formula, space group, system, functional, remark, result
W4TaN5, P-6m2, "Se-on-N substitution (Se(N)) (site 1 of 3), 1 out of 20", vdW-DF3-opt1, "doubtful: the cells may differ in a second way, such as a distortion that only some of them made, so their differences needn't come from the stated change", density of states within about 0.4 eV of the Fermi level 0.420 states/eV per atom
Co3Fe4(101) slab, I4/mmm, film thickness 8.3 Å, optPBE-vdW, -, work function 4.29 eV
t-hafnium oxide, -, "Gd-on-Hf substitution (Gd(Hf)), 1 out of 8", PBEsol+U, -, net spin moment of the cell 6 μB; largest spin moment on one atom 6.834 μB
HgK2Te2, C2/m, -, r2SCAN+D3(BJ)-ATM, doubtful: it relaxed to a cell whose proportions differ from the given one's by over 8%, mean electron effective mass 0.30 electron masses
Ga3CoLa3Ge2, P31m, "neutral missing Ge atom (v(Ge)), 27-atom simulation cell", DFT-r2SCAN, -, mean outward shift of the defect site's first shell of neighbours -0.017 Å; largest shift of a host atom 0.097 Å
Zn4AgCa, F-43m, "Sr-on-Ca substitution (Sr(Ca)), 1 out of 4", DFT-PBEsol, -, substitution energy 0.44 eV
Sn2Ge4SeTe5, Pm, "neutral interstitial Sn (Sn(i)), 48-atom simulation cell", DFT-HSE06, -, calculated gap between filled and empty levels 0.000 eV
Sc6Sb3AsSe2, C2/m, "neutral missing Sc atom (v(Sc)) (site 2 of 2), 36-atom simulation cell", DFT-PBEsol, -, density of states within about 0.4 eV of the Fermi level 0.325 states/eV per atom
BiZnTi, -, "thin film exposing the (001) face, t_film ≈ 14 Å, surface ∥ parent {001}_tet, As replacing the outermost Bi", DFT-HSE06, -, calculated band gap 0.00 eV
ZnCd2S2Te(11-20) slab, P3m1, film thickness 4.1 Å, DFT-PBEsol, -, ionization potential 5.81 eV
Ga3In4As7, Cm, "Pb-on-In substitution (Pb(In)) (site 3 of 4), 1 out of 12", DFT-HSE06, doubtful, substitution energy 1.64 eV
NiCoZr4, I422, "neutral Co-on-Ni antisite defect (Co(Ni)), 24-atom simulation cell", DFT-r2SCAN, -, mean outward shift of the defect site's first shell of neighbours -0.012 Å; largest shift of a host atom 0.043 Å
PtCd2Ag2, Cm, -, WC, doubtful: it includes the strain energy of another functional's geometry, energy of mixing from PtAg4 and PtCd4 in the I4/m structure -65.00 meV/atom
CrV2Ti3C6, C2/m, "Hf-on-Ti substitution (Hf(Ti)) (site 1 of 2), 1 out of 6", DFT-r2SCAN, -, density of states within about 0.4 eV of the Fermi level 0.327 states/eV per atom; spin polarisation near the Fermi level 9.46 %; net spin moment of the cell 4.156 μB; largest spin moment on one atom 2.010 μB
SnSbTe3, P21/m, "Si-on-Sb substitution (Si(Sb)), 1 out of 8", r2SCAN+rVV10, -, substitution energy 0.67 eV
AuLaBa2(110) slab, P4mm, film thickness 13.8 Å, r2SCAN+rVV10, -, calculated band gap 0.00 eV